{"formula": "Zr₃Ni₄Si₄", "sg": "Immm", "case": "neutral zirconium vacancy defect (12-fold site), 33-atom simulation cell", "xc": "r2SCAN+rVV10+SOC", "density of electronic states g(E) within roughly 0.4 eV on either side of the Fermi level [states/eV per atom]": 0.486}
{"formula": "Hf₃IrAu₂Al₃", "sg": "P31m", "case": "neutral iridium-on-aluminum antisite, 27-atom simulation cell", "xc": "hybrid DFT (HSE06)", "density of electronic states g(E) within roughly 0.4 eV on either side of the Fermi level [states/eV per atom]": 0.453}
{"formula": "Ba3Cu4P4", "sg": "P-3m1", "case": "As substituting for P (3-fold site), 1 in 12", "xc": "BLYP", "density of electronic states g(E) within roughly 0.4 eV on either side of the Fermi level [states/eV per atom]": 0.438}
{"formula": "Ni5Al2Ge", "sg": "C2/m", "case": "Cu substituting for Al, 1 in 8", "xc": "hybrid DFT (HSE06)", "density of electronic states g(E) within roughly 0.4 eV on either side of the Fermi level [states/eV per atom]": 0.312}
{"formula": "FeIrO4", "sg": "I41md", "case": "Mn substituting for Fe, 1 in 4", "xc": "r2SCAN+rVV10", "density of electronic states g(E) within roughly 0.4 eV on either side of the Fermi level [states/eV per atom]": 0.413, "spin polarisation in the vicinity of the Fermi level [%]": 4.72, "maximum spin magnetic moment on a single atom [μ_B]": 3.895}
{"formula": "La2Cu2O5", "sg": "Pbam", "case": "Ge substituting for Cu, 1 in 8", "xc": "N12", "density of electronic states g(E) within roughly 0.4 eV on either side of the Fermi level [states/eV per atom]": 0.194}
{"formula": "NiIn6", "sg": "P4/mmm", "case": "Al substituting for In (site 3 of 3), 1 in 24", "xc": "DFT (PBEsol)", "density of electronic states g(E) within roughly 0.4 eV on either side of the Fermi level [states/eV per atom]": 0.489}
{"formula": "CaZrIr₂", "sg": "P4/mmm", "xc": "DFT (PBEsol)", "density of electronic states g(E) within roughly 0.4 eV on either side of the Fermi level [states/eV per atom]": 0.362}
{"formula": "MgCo₆Zn₆", "sg": "Immm", "case": "neutral cobalt-on-zinc antisite (site 2 of 3), 26-atom simulation cell", "xc": "DFT (r2SCAN)", "density of electronic states g(E) within roughly 0.4 eV on either side of the Fermi level [states/eV per atom]": 0.552, "spin polarisation in the vicinity of the Fermi level [%]": -39.10, "net spin magnetic moment per cell [μ_B]": 20.72, "maximum spin magnetic moment on a single atom [μ_B]": 2.017}
{"formula": "Ta₃WTi₂C₆", "sg": "P1̄", "xc": "N12", "density of electronic states g(E) within roughly 0.4 eV on either side of the Fermi level [states/eV per atom]": 0.346}
{"formula": "Rh₂PtIn", "sg": "I4/mmm", "case": "zinc-on-indium substitution, 1 of 8 replaced", "xc": "hybrid DFT (HSE06)", "density of electronic states g(E) within roughly 0.4 eV on either side of the Fermi level [states/eV per atom]": 0.765}
{"formula": "Cu₂Rh₂Al₇", "sg": "C2/m", "xc": "DFT (PBEsol)", "density of electronic states g(E) within roughly 0.4 eV on either side of the Fermi level [states/eV per atom]": 0.273}